Calculated properties

## amorphous Ta2O5 film surface with an areal OH density of 4.7/nm², reaction C3H9Si* + H2 → C3H10Si + H* at a full inhibitor layer of (dimethylamino)trimethylsilane (bound by SiMe3(NMe2) + H* → SiC3H9* + C2H7N; 3.9 per nm²), 1.27 nm² of surface per supercell
optB88-vdW//r²SCAN+rVV10 results
remark: r2SCAN+rVV10 missed its lab check on layers' densities and losses; one patch of a glass that a learned potential made; the slab has a lower form
ΔE‡ (from the adsorbed state): 2.41 eV
transition-state level, with the zero of energy at the separated reactants: 2.31 eV
adsorbed-product state energy with respect to the isolated reactants: 0.88 eV
ΔE, separated reactants → separated products: 1.59 eV
ΔE_rxn (separated reactants → separated products, surface annealed): 1.40 eV
desorption energy of the gaseous by-product: 0.72 eV

## gaseous CoCl(NH2), name: amidochlorocobalt
ωB97M-V without VV10//ωB97X-D3(BJ) results
remark: not checked against measurements
electronic contribution to the mean static polarizability: 8.13 Å^3

## Al-site Mo at the [1-10] symmetric tilt Σ3 (112) grain boundary in CsCl-type RuAl, 0.87 nm² per solute atom
DFT (PBEsol) results
remark: not checked against measurements
Rice-Wang strengthening energy per solute atom (positive = strengthening, negative = embrittling), solute left at its as-cleaved site: 1.02 eV

## gas-phase dissociative ionization e⁻ + Ge(dmamp)2 → Ge(dmamp) + dmamp⁺ (rearranged) + 2 e⁻, dmamp: 1-dimethylamino-2-methyl-2-propoxo
B2GP-PLYP-D3(BJ)//ωB97X-D3(BJ) results
remark: not checked against measurements
thermochemical threshold E_th(0 K): 8.82 eV

## wurtzite AlN with Y on 16.7% of the cation sites, (0001) film at -1% biaxial strain, one quasi-random Al40Y8N48 cell
DFT (r2SCAN) results
remark: not checked against measurements
clamped static relative permittivity perpendicular to the c axis: 9.06
ε_zz (static, z ∥ c) at constant strain: 11.11

## amorphous indium gallium oxide with an atomic In:Ga ratio of 1:2, O atom (bonded to 1 In and 2 Ga; 3.62 Å from the defect) at interstitial H (charge -1; as H on metal; nearest metals In at 1.8 Å, Ga at 2.1 Å, Ga at 3.1 Å, Ga at 3.4 Å and Ga at 3.7 Å)
HSE06 on r²SCAN geometries results
remark: such values missed their lab check; a learned potential made the glass; usually not the lowest form at this charge
¹⁷O quadrupole coupling C_Q (eQV_zz/h): 4.92 MHz

## low-k organosilicate glass (SiCOH) with a 2:3 CH3:Si ratio (Si27C18O45H54 supercell), one Cl2 molecule, diffusion bottleneck in a single cell, its center 1.74 Å from the closest atom of the guest-free glass, closest contact d(Cl–H) = 2.47 Å
transition-state theory on r²SCAN+rVV10 results
remark: not checked against measurements; the glass is a bond-switching model; may hold only below about 10^5 Pa; for the intact gas, which may also react with the glass; what the saddle joins is unconfirmed; a lower path may be missing; the top is approximate, as no saddle converged; uncertain by an order of magnitude or more; a real film may be far more permeable
base-10 logarithm of the gas permeability of that cell in mol/(m·s·Pa) at 25 °C in the dilute limit: -21.8

## rock-salt MgO, lithium-for-magnesium substitution next to a magnesium vacancy defect, most stable geometry for each charge state
hybrid DFT (HSE06) results
remark: the pair may not be bound; not checked against measurements
trap level E_t − E_v (2-/-): 1.33 eV
rate of change with pressure of E_T − E_V for the (-1/-2) level: 15 meV/GPa
d[E_C − ε(-1/-2)]/dP: 50 meV/GPa

## SnLiS2 in #166, structure optimized with r2SCAN
DFT (r2SCAN) results
remark: the lattice has imaginary phonons at 295 K in one or more functionals
resistivity–mean free path product for transport along a, constant-λ approximation: 19.1 ×10⁻¹⁶ Ω m²
(ρ₀λ)_c, constant mean free path: 23.7 ×10⁻¹⁶ Ω m²
ρ·λ (constant-MFP model, with ρ taken as 3/Tr σ): 20.4 ×10⁻¹⁶ Ω m²

## carbon-bridged OSG (SiCOH) with bridging CH2:O = 1:3 (model Si32C16O48H32), reaction Si-C + H2 → Si-H + H-C of one molecule with one Si-C bond, for the bond that gave the lowest TS in the search
r²SCAN on r²SCAN+rVV10 geometries results
remark: barely checked against measurements; the glass is a bond-switching model; probably about 0.2 eV too low, to judge by coupled cluster on molecules
reaction barrier measured from the molecule's most stable state beside the bond: 2.58 eV

## α-cristobalite SiO2(101) with 4.9 single silanols per nm², band of the Hf-O stretch of OH bonded to Hf (mixed with the bend of OH bonded to Hf; the 2nd highest in wavenumber of 3 such; one mode per cell) at the reacting site before the step Hf-O-H* + HfCl4 → Hf-O-HfCl3* + HCl (earlier: HfCl4 binds at O-H and loses Cl as HCl, then H2O replaces the grafted group's Cl with OH, releasing HCl (three times)), 1.6 nm² cell
r²SCAN+rVV10 results
remark: less sure, as it couples to atoms that were held
relative contribution of the named vibration to the band: 41 %

## amorphous InGaZnO_x (In/Ga/Zn molar ratio 1/3/6), Ga atom (bonded to 4 O; 3.25 Å from the defect) at an O vacancy holding one H (charge -1; as H on metal; the missing O was bonded to 1 In, 1 Ga and 1 Zn; nearest metals Ga at 2.1 Å, Zn at 2.3 Å, Zn at 3.1 Å, In at 3.4 Å and Zn at 3.5 Å)
LAK on r²SCAN geometries results
remark: such values missed their lab check; a learned potential made the glass; it may ionize in a larger cell; metals trap two of the electrons, and in HSE06 such forms are almost never as stable as charge +1
⁷¹Ga quadrupole coupling C_Q (eQV_zz/h): -11.4 MHz

## WSe2 (2H, freestanding monolayer, 4% biaxial tension) with Re in place of one W atom
rev-vdW-DF2 results
remark: depends on the cell's size; a lower bound, as the guest's own compounds aren't counted; not checked against measurements
E_f(q = 0), W-rich, μ_Re = μ(hcp Re): 1.33 eV
E_f(q = 0), Se-rich, μ_Re = μ(hcp Re): -0.02 eV

## amorphous InGaZnO_x (In/Ga/Zn molar ratio 4/1/1), O atom (bonded to 3 In and 1 Ga; 2.50 Å from the defect) at an O vacancy (charge +2; the missing O was bonded to 4 In; nearest metals In at 2.2 Å, In at 2.2 Å, In at 2.7 Å, In at 3.4 Å and In at 3.7 Å)
LAK on r²SCAN geometries results
remark: such values missed their lab check; a learned potential made the glass; includes a lasting rearrangement of the glass
¹⁷O quadrupole coupling C_Q (eQV_zz/h): -2.07 MHz

## BN in #216, sodium-for-boron substitution
r²SCAN with HSE06 band edges + a polaron self-interaction correction results
remark: such peaks were too low in GaN
peak emission energy E_em for electron capture at charge -1 (if radiative): 2.31 eV

## rupture of the Si–N linkage of Si(NHSiH3)F2–NHSiH3 (a molecular model of silicon nitride) by HF and H3O⁺ acting together in water, associative route in 1 M pre-associated etchant with 3 extra explicit solvent waters
r²SCAN-D4/SMD//B3LYP-D4 results
remark: this method missed its lab check; a structure keeps a stray imaginary mode
ΔG‡(TS1) vs. separated reactants (Si–F formation + H transfer, 25 °C): 38.8 kJ mol⁻¹